Computed values

[DFT-r2SCAN] NbAl₃ (I4/mmm, no. 139), vacancy-mediated migration of Os, on Al's site, paired with a vacancy of Al (remark: this method missed its lab check): activation energy of diffusion at a fixed vacancy concentration = 1.07 eV
[RPBE on r2SCAN geometries] HfC (Fm3̄m, no. 225), vacancy-mediated migration of Ni, on C's site, paired with a vacancy of C (remark: the same calculation in r2SCAN missed its lab check): activation energy of diffusion at a fixed vacancy concentration = 2.72 eV
[RPBE on r2SCAN geometries] NbC (Fm3̄m, no. 225), vacancy-mediated migration of Zr, on Nb's site, paired with a vacancy of Nb (remark: the same calculation in r2SCAN missed its lab check; the ideal crystal is unstable in this method): activation energy of diffusion at a fixed vacancy concentration = 4.85 eV
[DFT-r2SCAN] ScAl (Pm-3m), V migration by the vacancy mechanism, on Sc's site, paired with a vacancy of Sc (remark: this method missed its lab check; the whole cell distorts, so it may depend on the cell's size; an upper bound): activation energy of diffusion at a fixed vacancy concentration = 1.38 eV
[PBEsol on r2SCAN geometries] MoP (P6̄m2, no. 187), vacancy-mediated migration of Ge, on Mo's site, paired with a vacancy of Mo (remark: the same calculation in r2SCAN missed its lab check; a structure wasn't relaxed in its final electronic state; an upper bound): activation energy of diffusion at a fixed vacancy concentration = 3.56 eV
[DFT-r2SCAN] NbN (P6̄m2, no. 187), vacancy-mediated migration of Ti, on Nb's site, paired with a vacancy of Nb (remark: this method missed its lab check): activation energy of diffusion at a fixed vacancy concentration = 2.75 eV
[DFT-r2SCAN] Ti₃SiC₂ (P6₃/mmc, no. 194), vacancy-mediated migration of Be, on Si's site, paired with a vacancy of Si (remark: this method missed its lab check): activation energy of diffusion at a fixed vacancy concentration = 0.79 eV
[optB86b-vdW on r2SCAN geometries] VN (P6̄m2, no. 187), vacancy-mediated migration of Cd, on V's site, paired with a vacancy of V (remark: the same calculation in r2SCAN missed its lab check; a structure wasn't relaxed in its final electronic state): activation energy of diffusion at a fixed vacancy concentration = 2.06 eV
[PBEsol on r2SCAN geometries] OsAl (Pm3̄m, no. 221), vacancy-mediated migration of Be, on Os's site, paired with a vacancy of Os (remark: the same calculation in r2SCAN missed its lab check; an upper bound): activation energy of diffusion at a fixed vacancy concentration = 2.63 eV
[PBEsol on r2SCAN geometries] Ni₂Al₃ (P3̄m1, no. 164), vacancy-mediated migration of Y, on Al's site, paired with a vacancy of Al (remark: the same calculation in r2SCAN missed its lab check): activation energy of diffusion at a fixed vacancy concentration = 0.38 eV
[DFT-r2SCAN] IrAl (Pm3̄m, no. 221), vacancy-mediated migration of Os, on Ir's site, paired with a vacancy of Ir (remark: this method missed its lab check; the ideal crystal is unstable in this method; an upper bound): activation energy of diffusion at a fixed vacancy concentration = 6.23 eV
[DFT-r2SCAN] Mo₂C (Pbcn, no. 60), vacancy-mediated migration of Rh, on Mo's site, paired with a vacancy of Mo, axes a < c < b (remark: this method missed its lab check): activation energy of diffusion at a fixed vacancy concentration = 2.33 eV